Calculated properties

Crystal; Space group; System; Functional; Remark; Result
wurtzite GaN; P63mc; P on N's site next to a vacancy of N, net spin 0 μB at charge +1 and 1 μB at charge 0, in a metastable form at charge +1; HSE; such values missed their lab check; "structural relaxation energy of the q = +1 state from the atomic positions of the q = 0 state 0.77 eV; Huang–Rhys factor in charge state +1, starting from the geometry of charge state 0 28; effective phonon frequency ħΩ for charge state +1 in the +1/0 configuration coordinate diagram 24 meV; structural relaxation energy of the q = 0 state from the atomic positions of the q = +1 state 0.73 eV; Huang–Rhys factor in charge state 0, starting from the geometry of charge state +1 25; effective phonon frequency ħΩ for charge state 0 in the +1/0 configuration coordinate diagram 25 meV"
Si; -; (Ge_Si–Au_Si) defect complex, net magnetization 2 μB (q = +1), 3 μB (q = 0); r²SCAN; "the spin is unsure; such values missed their lab check"; "structural relaxation energy of the q = +1 state from the atomic positions of the q = 0 state 0.04 eV; Huang–Rhys factor in charge state +1, starting from the geometry of charge state 0 2.1; effective phonon frequency ħΩ for charge state +1 in the +1/0 configuration coordinate diagram 18 meV; structural relaxation energy of the q = 0 state from the atomic positions of the q = +1 state 0.06 eV; Huang–Rhys factor in charge state 0, starting from the geometry of charge state +1 3.0; effective phonon frequency ħΩ for charge state 0 in the +1/0 configuration coordinate diagram 20 meV"
alpha-quartz SiO2; P3221; B on Si's site next to Ge on Si's site, net spin 1 μB at charge -2 and 0 μB at charge -3, in a metastable form at charge -2; HSE; "it has rearranged away from the named sites; one charge is never the lowest (negative U); the pair isn't bound at some charges; an unsure charge correction; such values missed their lab check"; "structural relaxation energy of the q = -2 state from the atomic positions of the q = -3 state 1.35 eV; Huang–Rhys factor in charge state -2, starting from the geometry of charge state -3 33; effective phonon frequency ħΩ for charge state -2 in the -2/-3 configuration coordinate diagram 34 meV; structural relaxation energy of the q = -3 state from the atomic positions of the q = -2 state 1.49 eV; Huang–Rhys factor in charge state -3, starting from the geometry of charge state -2 35; effective phonon frequency ħΩ for charge state -3 in the -2/-3 configuration coordinate diagram 36 meV"
alpha-Al2O3; R-3c; Si on Al's site, net spin 1 μB at charge -2 and 0 μB at charge -3; r²SCAN; "one charge would lose its carrier to a band; such values missed their lab check"; structural relaxation energy of the q = -2 state from the atomic positions of the q = -3 state 2.64 eV
monoclinic ZrO2; -; Sn_Zr center, net magnetization 1 μB (q = -1), 0 μB (q = -2); HISS; "one charge is never the lowest (negative U); such values missed their lab check"; "structural relaxation energy of the q = -1 state from the atomic positions of the q = -2 state 1.26 eV; Huang–Rhys factor in charge state -1, starting from the geometry of charge state -2 25; effective phonon frequency ħΩ for charge state -1 in the -1/-2 configuration coordinate diagram 45 meV; structural relaxation energy of the q = -2 state from the atomic positions of the q = -1 state 1.16 eV; Huang–Rhys factor in charge state -2, starting from the geometry of charge state -1 24; effective phonon frequency ħΩ for charge state -2 in the -1/-2 configuration coordinate diagram 43 meV"
InP; -; Nb_In center, net magnetization 0 μB (q = +2), 1 μB (q = +1); DD-r2SCAN; such values missed their lab check; "structural relaxation energy of the q = +2 state from the atomic positions of the q = +1 state 0.16 eV; Huang–Rhys factor in charge state +2, starting from the geometry of charge state +1 6.5; effective phonon frequency ħΩ for charge state +2 in the +2/+1 configuration coordinate diagram 23 meV; structural relaxation energy of the q = +1 state from the atomic positions of the q = +2 state 0.16 eV; Huang–Rhys factor in charge state +1, starting from the geometry of charge state +2 6.4; effective phonon frequency ħΩ for charge state +1 in the +2/+1 configuration coordinate diagram 23 meV"
c-In2O3; -; As_O center, spin state with total moment 0 μB for defect charge +3 and 1 μB for defect charge +2, metastable form of the defect at charge +3; DD-r2SCAN; "it has rearranged away from the named sites; a lower electronic state was found; one charge is never the lowest (negative U); such values missed their lab check"; structural relaxation energy of the q = +3 state from the atomic positions of the q = +2 state 2.36 eV
MgO; -; Zr_Mg center, net magnetization 1 μB (q = +1), 2 μB (q = 0); HSE; such values missed their lab check; "structural relaxation energy of the q = +1 state from the atomic positions of the q = 0 state 1.25 eV; Huang–Rhys factor in charge state +1, starting from the geometry of charge state 0 16; effective phonon frequency ħΩ for charge state +1 in the +1/0 configuration coordinate diagram 76 meV; effective phonon frequency ħΩ for charge state 0 in the +1/0 configuration coordinate diagram 75 meV; luminescence band width at 0 K for capture of a hole by the defect with charge 0 0.74 eV"
zinc blende Si0.5Ge0.5; F-43m; Ir_Si center, ordered alloy, total magnetic moment 1 μB for q = 0 and 0 μB for q = -1; HISS; "the same atoms are lower as another defect; the spin is unsure; such values missed their lab check"; "structural relaxation energy of the q = 0 state from the atomic positions of the q = -1 state 0.21 eV; Huang–Rhys factor in charge state 0, starting from the geometry of charge state -1 16; effective phonon frequency ħΩ for charge state 0 in the 0/-1 configuration coordinate diagram 13 meV; structural relaxation energy of the q = -1 state from the atomic positions of the q = 0 state 0.19 eV; Huang–Rhys factor in charge state -1, starting from the geometry of charge state 0 15; effective phonon frequency ħΩ for charge state -1 in the 0/-1 configuration coordinate diagram 13 meV"
GaAs; -; Sn_As center, net magnetization 1 μB (q = 0), 0 μB (q = -1); DD-r2SCAN; "from an extrapolated curve; such values missed their lab check"; "structural relaxation energy of the q = 0 state from the atomic positions of the q = -1 state 0.09 eV; Huang–Rhys factor in charge state 0, starting from the geometry of charge state -1 5.2"
4H-SiC; P6_3mc; (H_i–V_Si) defect complex, Si(h) site, total magnetization 2 μ_B (q = -1) and 1 μ_B (q = -2), metastable structure at q = -2; HISS; "the spin is unsure; such values missed their lab check"; "structural relaxation energy of the q = -1 state from the atomic positions of the q = -2 state 0.40 eV; Huang–Rhys factor in charge state -1, starting from the geometry of charge state -2 7.1; effective phonon frequency ħΩ for charge state -1 in the -1/-2 configuration coordinate diagram 50 meV; structural relaxation energy of the q = -2 state from the atomic positions of the q = -1 state 0.45 eV; Huang–Rhys factor in charge state -2, starting from the geometry of charge state -1 6.6; effective phonon frequency ħΩ for charge state -2 in the -1/-2 configuration coordinate diagram 62 meV"
antiferrodistortive SrTiO3; -; V_Ti center, spin state with total moment 1 μB for defect charge -1 and 0 μB for defect charge -2, metastable form of the defect at charge -2; HISS; "one charge is never the lowest (negative U); depends on the cell's size; may include a distortion of the host itself; such values missed their lab check"; "structural relaxation energy of the q = -1 state from the atomic positions of the q = -2 state 1.55 eV; Huang–Rhys factor in charge state -1, starting from the geometry of charge state -2 37; effective phonon frequency ħΩ for charge state -1 in the -1/-2 configuration coordinate diagram 37 meV; structural relaxation energy of the q = -2 state from the atomic positions of the q = -1 state 1.61 eV; Huang–Rhys factor in charge state -2, starting from the geometry of charge state -1 38; effective phonon frequency ħΩ for charge state -2 in the -1/-2 configuration coordinate diagram 37 meV"